Computed values

| compound | space group | theory | remark | highest-frequency Γ mode without LO–TO splitting [cm^-1] |
|---|---|---|---|---|
| MgSc6Ir5 | Immm | SevenNet-0 (machine-learned potential) | without LO-TO splitting | 262 |
| Nb₂MoZn | P4/mmm | GGA-PBEsol | without LO-TO splitting | 254 |
| Ir2PdNi | R-3m | MACE-MPA-0 (machine-learned potential) | without LO-TO splitting | 236 |
| Ag₂GaBO₄ | I4̄ | GGA-PBEsol | without LO-TO splitting | 856 |
| YAu8Al2 | C2/m | PET-OMAD-S (machine-learned potential) | without LO-TO splitting | 270 |
| Pt2B | Pnnm | PET-OMat-S (machine-learned potential) | without LO-TO splitting | 595 |
| InBP₂ | P3m1 | GGA-PBEsol | without LO-TO splitting | 696 |
| Cs2CuBrCl6 | I4/mmm | GGA-PBEsol | without LO-TO splitting | 369 |
| SrCF | C2/m | GGA-PBEsol | without LO-TO splitting | 1889 |
| YFeF6 | C2/m | GGA-PBEsol | without LO-TO splitting | 552 |
| V2CoNi2Si4 | I4mm | r²SCAN | without LO-TO splitting | 381 |
| MgScZnIn | F-43m | PET-OMat-S (machine-learned potential) | without LO-TO splitting | 201 |